Calculated properties

MoMn2Al (space group P4/mmm), (110) surface, 8.3 Å film | DFT-PBEsol | electronic density of states near the Fermi level (within about 0.2 eV): 0.823 states/eV per atom | spin polarization ratio near the Fermi energy: -33.60 % | highest spin magnetic moment among all atomic sites: 1.934 Bohr magnetons
cubic WMo (space group Fd3̄m), (1 1 1) face, 14.5 Å film | hybrid DFT (HSE06) | calculated VBM–CBM gap: 0.00 eV
tetragonal In₄SbTe₃ (space group I4/mmm), (1 0 0) face, 15.3 Å film | r²SCAN+SOC | calculated VBM–CBM gap: 0.00 eV
triclinic MnI₄ (space group P1̄) | rVV10 (remark: doubtful: the moment doesn't fit the electron count, so bands are partly filled on this k-mesh) | highest spin magnetic moment among all atomic sites: 3.145 Bohr magnetons
Pb3TiSn2O9 (space group P3m1), neutral Sn vacancy (site 1 of 2), 30-atom cell, from the pure elements | DFT (r2SCAN) | E_f: 10.30 eV
tetragonal BaPdInSn₂ (space group I4mm), (1 0 0) face, 4.8 Å film | DFT (LDA) | calculated VBM–CBM gap: 0.00 eV
tetragonal SrCo₂Ga₂ (space group I4/mmm), (1 0 0) face, 6.2 Å film | DFT (r2SCAN) | calculated VBM–CBM gap: 0.00 eV
rhombohedral BaMgSe₂O₈ (space group R3̄) | hybrid DFT (HSE06) | formation enthalpy: -1.62 eV atom⁻¹
hexagonal Y₂NbIr₃ (space group P6₃/mmc) | DFT (r2SCAN) | lattice parameter a: 5.609 Å | c-axis lattice parameter: 8.251 Å
cubic WIr₃ (space group Pm3̄m) | DFT (LDA) | electronic density of states near the Fermi level (within about 0.4 eV): 0.773 states/eV per atom
triclinic KZnB₃O₆ (space group P1̄), neutral point defect Znᵢ, 44-atom cell, from the pure elements | hybrid DFT (HSE06) | E_f: 2.54 eV
monoclinic GaSiP (space group Cm) | BEEF-vdW | mean atomic volume: 20.8 Å3/atom